Computed values

## rhodium [Fm3̄m, no. 225], Pt randomly substituted for Rh, 25.0 defects per 100 lattice sites
r2SCAN on PBEsol geometries results
approximate Rh share of the projected DOS at the Fermi level: 80 %
approximate Pt share of the projected DOS at the Fermi level: 20 %

## Ru2Al3 [I4/mmm], randomly placed interstitial C atoms, 6.0 per 100 lattice sites
r2SCAN on PBEsol geometries results
approximate Al share of the projected DOS at the Fermi level: 9 %
approximate Ru share of the projected DOS at the Fermi level: 79 %
approximate C share of the projected DOS at the Fermi level: 12 %